crystal	system	functional	remark	result
sublimation Ga2(C7H13N2)2(Me)4(s) → Ga2(C7H13N2)2(Me)4(g) (C7H13N2 has SMILES CC(C)[N-]C1=NCCC1)	molecular crystal, space group P21/c, 2 formula units per primitive cell, hypothetical packing copied from the Al analogue	rev-vdW-DF2	this method missed its lab check on differences between like compounds; this functional's sublimation energies depend on the pseudopotentials	electronic sublimation energy (no vibrational corrections) 139.4 kJ mol⁻¹; latent heat of sublimation at 298 K 133.8 kJ mol⁻¹; energy required to separate the crystal into isolated molecules frozen at their crystal geometry 144.5 kJ mol⁻¹; negative of the intramolecular strain energy in the crystal -5.1 kJ mol⁻¹
sublimation Al2(C12H27O4Si)2(Me)4(s) → Al2(C12H27O4Si)2(Me)4(g) (C12H27O4Si has SMILES CC(C)(C)O[Si]([O-])(OC(C)(C)C)OC(C)(C)C)	molecular crystal, space group Pnn2, 2 formula units per primitive cell	r²SCAN+rVV10//rev-vdW-DF2	the same calculation in rev-vdW-DF2 missed its lab check on differences between like compounds	electronic sublimation energy (no vibrational corrections) 161.0 kJ mol⁻¹; approximate solid-to-gas enthalpy change at 298 K (static energy change − 2RT) 156.0 kJ mol⁻¹
solid Al(tBu)3	molecular crystal, space group P21/c, 8 formula units per primitive cell, an ordered model of a disordered crystal	rev-vdW-DF2	this method missed its lab check on differences between like compounds; this functional's sublimation energies depend on the pseudopotentials	electronic sublimation energy (no vibrational corrections) 93.7 kJ mol⁻¹; approximate solid-to-gas enthalpy change at 298 K (static energy change − 2RT) 88.8 kJ mol⁻¹; energy required to separate the crystal into isolated molecules frozen at their crystal geometry 100.9 kJ mol⁻¹; negative of the intramolecular strain energy in the crystal -7.2 kJ mol⁻¹
solid In(C17H32N3)(Me)2 (C17H32N3 has SMILES CCN(CC)C(=NC1CCCCC1)[N-]C1CCCCC1)	molecular crystal, space group C2/c, 2 formula units per primitive cell, hypothetical packing copied from the Al analogue	r²SCAN+rVV10//rev-vdW-DF2	the same calculation in rev-vdW-DF2 missed its lab check on differences between like compounds; the real compound may be bridged, and far less volatile	electronic sublimation energy (no vibrational corrections) 135.2 kJ mol⁻¹; approximate solid-to-gas enthalpy change at 298 K (static energy change − 2RT) 130.2 kJ mol⁻¹
solid Sn(C9H16NS2)2(C4H9)2 (C9H16NS2 has SMILES CCN(C(=S)[S-])C1CCCCC1, C4H9 has SMILES [CH2-]CCC)	molecular crystal, space group P-1, 2 formula units per primitive cell, an ordered model of a disordered crystal	r²SCAN+rVV10//rev-vdW-DF2	the same calculation in rev-vdW-DF2 missed its lab check on differences between like compounds	electronic sublimation energy (no vibrational corrections) 214.5 kJ mol⁻¹; approximate solid-to-gas enthalpy change at 298 K (static energy change − 2RT) 209.5 kJ mol⁻¹
solid Rh(C11H18P)(CO) (C11H18P has SMILES CCP(CC)CCc1cc[cH-]c1)	molecular crystal, space group Pna21, 4 formula units per primitive cell	PBE0-D4//rev-vdW-DF2	the same calculation in rev-vdW-DF2 missed its lab check on differences between like compounds	electronic sublimation energy (no vibrational corrections) 105.6 kJ mol⁻¹; approximate solid-to-gas enthalpy change at 298 K (static energy change − 2RT) 100.7 kJ mol⁻¹; D4 dispersion correction to the static sublimation energy 105.3 kJ mol⁻¹
solid Mo(C5H4tBu)2O	molecular crystal, space group C2/c, 2 formula units per primitive cell	r²SCAN+rVV10//rev-vdW-DF2	the same calculation in rev-vdW-DF2 missed its lab check on differences between like compounds	electronic sublimation energy (no vibrational corrections) 127.6 kJ mol⁻¹; approximate solid-to-gas enthalpy change at 298 K (static energy change − 2RT) 122.6 kJ mol⁻¹
solid Ga(C9H19N2)2Cl (C9H19N2 has SMILES CCC(=NC(C)C)[N-]C(C)C)	molecular crystal, space group C2/c, 2 formula units per primitive cell, hypothetical packing copied from the Al analogue	r²SCAN-D4//rev-vdW-DF2	the same calculation in rev-vdW-DF2 missed its lab check on differences between like compounds	electronic sublimation energy (no vibrational corrections) 119.9 kJ mol⁻¹; approximate solid-to-gas enthalpy change at 298 K (static energy change − 2RT) 115.0 kJ mol⁻¹; D4 dispersion correction to the static sublimation energy 81.1 kJ mol⁻¹